| compound | symmetry | system | functional | remark | result |
|---|---|---|---|---|---|
| YTaO4 | Cmc21 | on the lattice of BiTaO4 | BEEF-vdW | doubtful | hole mass (harmonic mean over directions) 3.196 m_e |
| MgHfTiO5 | Cmc2_1, orthorhombic | +2.4% biaxial strain parallel to (001), zero out-of-plane strain | DFT (PBEsol) | - | hole mass (harmonic mean over directions) 1.024 m_e; energy relative to the unstrained cell 16.75 meV/atom; mean in-plane stress, positive in tension 8.989 GPa |
| chalcopyrite MgGeAs2 | - | - | DFT (PBEsol) | - | hole mass (harmonic mean over directions) 0.133 m_e |
| CH4N2Se | P4/nmm, tetragonal | at a pressure of 0.5 GPa | SOGGA11 | - | hole mass (harmonic mean over directions) 2.329 m_e |